Simulation summary

At the r2SCAN meta-GGA level, Cu$_{11}$Zn$_4$GeSe$_{16}$ [R3m, #160] (wavelength: 555, thickness: 200) shows a contrast of the reflectance between polarisations at 555 nm of 1 points.
According to r2SCAN meta-GGA, Sr3FeVReO9 [P-3m1] has a contrast of the reflectance between polarisations at 555 nm of 4 points.
At the r2SCAN meta-GGA level, Sr$_2$TiTaO$_6$ [Fm$\bar{3}$m, #225] shows a contrast of the reflectance between polarisations at 555 nm of 0 points.
According to r2SCAN+rVV10, Ba$_4$PbBi$_3$O$_{12}$ [R$\bar{3}$, #148] has a contrast of the reflectance between polarisations at 555 nm of 1 points.
At the r2SCAN meta-GGA level, Mo$_3$O$_7$F$_2$ [Cmcm, #63] shows a contrast of the reflectance between polarisations at 555 nm of 29 points.
According to r2SCAN meta-GGA, Cs$_8$AlO$_4$ [I$\bar{4}$2m, #121] (wavelength: 555, thickness: 200) has a contrast of the reflectance between polarisations at 555 nm of 1 points.
At the r2SCAN meta-GGA level, Cu$_3$Zn$_2$S$_5$ [R3m, #160] shows a contrast of the reflectance between polarisations at 555 nm of 2 points.
At the r2SCAN meta-GGA level, ScTi4Si2N8 [R-3m] shows a contrast of the reflectance between polarisations at 555 nm of 1 points.
At the r2SCAN meta-GGA level, Li2Ti3O6 [I41/amd] shows a contrast of the reflectance between polarisations at 555 nm of 40 points.
At the r2SCAN meta-GGA level, YCCl [C2/m, #12] shows a contrast of the reflectance between polarisations at 555 nm of 78 points.
At the r2SCAN meta-GGA level, Mg$_{13}$GeO$_{12}$ [R$\bar{3}$m, #166] shows a contrast of the reflectance between polarisations at 555 nm of 22 points.
According to r2SCAN+rVV10, Ca3LaY2Se2S3I2 [R3m] has a contrast of the reflectance between polarisations at 555 nm of 0 points.
According to r2SCAN meta-GGA, Ba$_4$SrO$_4$ [I4/m, #87] has a contrast of the reflectance between polarisations at 555 nm of 11 points.
According to r2SCAN meta-GGA, Na$_2$TlW$_2$Mo$_2$O$_{12}$ [Pmma, #51] has a contrast of the reflectance between polarisations at 555 nm of 3 points.
At the r2SCAN meta-GGA level, Y$_{14}$N$_9$S$_5$ [R$\bar{3}$m, #166] shows a contrast of the reflectance between polarisations at 555 nm of 12 points.
According to r2SCAN meta-GGA, Ga$_6$N$_5$ [P3m1, #156] has a contrast of the reflectance between polarisations at 555 nm of 21 points.